First-principles data

crystal, symmetry, system, functional, remark, result
PtTe, R-3m, -2% biaxial strain in the (0001) plane, DFT (LDA), -, electronic DOS in a window of about ±0.2 eV centered on the Fermi energy 0.485 states/eV per atom; Fermi-surface average of v_F 8.083 10⁵ m/s
Al2TaNbN4O2, P1, -, DFT (PBE), -, atomic volume 16.6 Å³/atom
ordered Cd0.5Zn0.5O, P3m1, -, DFT (r2SCAN), -, computed energy band gap 0.40 eV
LiAc4HgGe2, R-3m, -, r2SCAN+rVV10, -, electronic DOS in a window of about ±0.2 eV centered on the Fermi energy 0.852 states/eV per atom
NiSb2O4, P4_2/mbc, -, DFT (r2SCAN), -, largest local magnetic moment (spin contribution) 1.680 μ_B
SrAg2Si2, I4/mmm, +1% biaxial strain in the (001) plane, PET-OMAD-S (machine-learned potential), -, strain energy 1.266 meV atom⁻¹; average in-plane stress (σ_xx + σ_yy)/2 (tensile > 0) 1.094 GPa
Ho4FeAs, P4/mcc, -, DFT (PBE), -, atomic volume 24.3 Å³/atom
CsMnSnO4, Pna2_1, -, PBE+U, -, net magnetic moment μ 0.57 μ_B/atom
ordered HgS0.5Te0.5, P-4m2, +0.5% uniaxial strain along [001], Stillinger-Weber (force field), -, atomic volume 29.1 Å³/atom
C15 LaNi2, Fd-3m, -, MACE-MPA-0 (machine-learned potential), without LO-TO splitting, top zone-centre optical mode 193 cm-1
InGa3N3As, Amm2, -, MACE-MPA-0 (machine-learned potential), -, lowest zone-centre optic mode frequency (negative when imaginary) 74.64 cm-1
Sr2MnFeO6, P4/mmm, -, PBE+D2, -, net magnetic moment μ 0.68 μ_B/atom